RbNa2Sc3S6 in Cm was studied in DFT (PBEsol) (remark: without LO-TO splitting), where its top zone-centre optical mode equals 342 1/cm.
Within DFT (r2SCAN), anticotunnite Li₂O (+0.5% axial strain in the [010] direction) is found to have a longest center-to-vertex distance in the O coordination polyhedron of 2.077 Å and an avg. transverse strain εT of -0.064 %.